First-principles data

When cleavage of hydrogen from surface-bound CH$_3$CCHC(CH$_2$)O, with CH$_2$CCHC(CH$_2$)O and H both staying adsorbed, on NiAl(100) terminated by aluminum is calculated with harmonic transition-state theory on RPBE//rev-vdW-DF2, the log10 of the forward rate constant in s⁻¹ (200 °C) is 7.0, the log10 of the forward rate constant in s⁻¹ (300 °C) is 8.1, the log10 of the forward rate constant in s⁻¹ (400 °C) is 8.8 and the log10 of the backward rate constant in s⁻¹ (300 °C, per site at unit coverages) is 3.9.

When cubic aluminum nitride (F$\bar{4}$3m) (in tension along [110], other stresses relaxed) is calculated with DFT-r2SCAN, the shortest Al-N distance (among the unstrained crystal's neighbours, at the highest stress) is 1.89 Å and the longest Al-N distance (among the unstrained crystal's neighbours, at the highest stress) is 2.00 Å.